Compound & Symmetry & Functional & Remark & Formation energy [eV/atom] \\
\hline
Y$_6$MoSb$_2$ & P$\bar{6}$2m, #189 & PBEsol & - & -0.57 \\
Zr4CoNi & I422 & SevenNet-0 (machine-learned potential) & - & -0.28 \\
Sc$_2$Hf$_2$Pd$_9$Pt$_3$ & I4/mmm, #139 & MS0 & doubtful: it includes the strain energy of another functional's geometry & -1.02 \\
Bi3GaS3Te2Se & Pm & vdW-DF3-opt2 & doubtful: it includes the strain energy of another functional's geometry & -0.37 \\